Computed values

Formula  Symmetry  Case  Theory  Remark  Result
TiSiO4  P21/c  -  MACE-MPA-0 (machine-learned potential)  -  energy of formation -2.93 eV per atom
Pt₅Pd₃  R3̄m  neutral Va_Pt (site 1 of 3), calculated in a cell of 32 atoms  rVV10  -  density of states within about 0.4 eV of the Fermi level 1.602 states/eV per atom
Sr₂IrZn  R3m  neutral Ir_Zn, calculated in a cell of 28 atoms  r2SCAN+SOC  -  density of states within about 0.4 eV of the Fermi level 0.607 states/eV per atom
Zr₃Ti₂NbSn₂Pb  Amm2  -  DFT (PBEsol)  -  energy of formation -0.35 eV per atom
double perovskite Ba₂ZnWO₆  -  vanadium incorporated on the tungsten sublattice, site fraction 1/4  r2SCAN meta-GGA  -  lattice constant a 8.103 Å; mean distance from the doped site to its 6 nearest neighbours 1.899 Å; change in volume per atom -1.233 %
Y₄CSeS  Imma  -  OFR2  -  calculated band gap 0.00 eV
MgHf₂S₄  C2/m  (110)-oriented surface, 10.2 Å thick  BLYP  -  calculated band gap 0.00 eV
Ti₈RuIr₁₅Al₈  I4̄m2  -  r2SCAN meta-GGA  -  density of states within about 0.4 eV of the Fermi level 0.244 states/eV per atom
Hf₃ZrIn₃  P6₃/m  (0001)-oriented surface, 5.0 Å thick  HSE06 hybrid DFT  -  density of states within about 0.2 eV of the Fermi level 0.766 states/eV per atom
K3NaCu2As2  Pm  neutral As interstitial, 32-atom cell  r2SCAN+D3(BJ)-ATM  -  net spin moment of the cell 1 μB; largest spin moment on one atom 0.168 μB
Mn₃Pt₂Ni₅  Pmmm  (110)-oriented surface, 6.3 Å thick  HSE03  doubtful: it includes the strain energy of another functional's geometry  surface energy 1.55 J/m²
MgY₂Zn₃Cd  Cm  -  PET-MAD-S 1.6 (machine-learned potential)  -  bulk modulus 61 GPa
In₂SnO₅  Cmcm  (001)-oriented surface, 5.2 Å thick  HSE06 hybrid DFT  -  calculated band gap 2.24 eV
Mn₆Ge₂P  P6̄2m  -  r2SCAN+rVV10  -  density of states within about 0.2 eV of the Fermi level 0.270 states/eV per atom; spin polarisation near the Fermi level -31.81 %; largest spin moment on one atom 3.377 μB
wurtzstannite Cu₂ZnSnS₄  -  O_S (site 3 of 3), site fraction 1/16  r2SCAN meta-GGA  -  substitution energy -0.49 eV
In₃GaSe₃S  Pm  nanosheet, layer number N = 1  rVV10  doubtful  ionization potential 6.02 eV
TaAu₅  Amm2  (010)-oriented surface, 8.4 Å thick  DFT (PBEsol)  doubtful: the cells may differ in a second way, such as a distortion that only some of them made, so their differences needn't come from the stated change  mean distance to the nearest neighbour 2.690 Å; distance between the film's outermost nuclei 9.005 Å; shortest distance between two atoms 2.554 Å
MgTl₂Cl₄  C2/m  -  HSE06 hybrid DFT  -  volume 28.1 Å³ per atom
InRhO₃  Pnma  (001)-oriented surface, 10.5 Å thick  HSE03  -  calculated band gap 1.77 eV
CrCuAl  P4/nmm  Zn_Al, site fraction 1/8  PET-OMAD-S (machine-learned potential)  -  substitution energy 0.63 eV
Co₂Ag₃Al₃  Cm  (010)-oriented surface, 5.7 Å thick  PET-OMat-S (machine-learned potential)  -  surface energy 1.20 J/m²
Pd₂Co₃NiSn₈  P1  -  DFT (PBEsol)  -  energy of formation -0.29 eV per atom
NbMnIrAl  F4̄3m  (110)-oriented surface, 10.7 Å thick  HSE06 hybrid DFT  -  net moment 0.40 μB per atom
Ga₂SeTe₂  Cc  -  DFT (PBEsol)  without LO-TO splitting  top optical phonon 266 cm⁻¹